Computed values

amorphous Al₂O₃ film surface with an areal OH density of 7.2/nm², reaction O-H* + Ru(EtCp)2 → O-Ru(EtCp)* + EtCpH (Ru(EtCp)2 = bis(ethylcyclopentadienyl)ruthenium) at a full inhibitor layer of acetic acid (bound by AcOH + OH* → C2H3O2* + H2O; 5.4 per nm²), 1.11 nm² cell by r²SCAN+rVV10 (remark: not checked against measurements; crowded by its periodic images; from a constrained structure, not a true saddle; one patch of a glass that a learned potential made; the reference layer relaxed to a lower form; the slab has a lower form) → activation barrier from the adsorbed state 6.27 eV
hydrogen-covered (0001) face of 4H-SiC with bilayer-high surface steps, reaction SiHCl(g) + H* → SiH2Cl* (insertion in a surface bond) at a surface C atom at a step's edge, 2.62 nm² cell by HSE06-D3(BJ)//r²SCAN+rVV10 (remark: not checked against measurements) → activation energy from the adsorbed state 1.59 eV, saddle-point energy relative to the separated reactants 0.78 eV, activation energy of the reverse reaction 2.90 eV
Si(100)-(2×1):Cl with one Cl per dimer atom, reaction Cl* + B2H6 → H* + B2H5Cl, 1.18 nm² cell by HSE06-D3(BJ)//r²SCAN+rVV10 (remark: r2SCAN+rVV10 missed its lab check on barriers) → activation barrier from the adsorbed state 1.86 eV, ETS − E(separated reactants) 1.66 eV
amorphous SiO₂ with 4.1 F/nm², ligand transfer F* + AlCl(CH3)2 → CH3* + AlFCl(CH3), which hands CH3 to a top Si atom (originally bonded to 3 O and 1 F), 1.45 nm² cell by r²SCAN+rVV10 (remark: this method missed its lab check on barriers; a higher saddle may lie on the way; one patch of a glass that a learned potential made) → activation energy from the adsorbed state 1.25 eV, transition-state energy vs. reactants at infinite separation 0.45 eV, reverse barrier from the adsorbed products 1.79 eV, overall barrier including desorption (largest rise from any state to a later one) 1.25 eV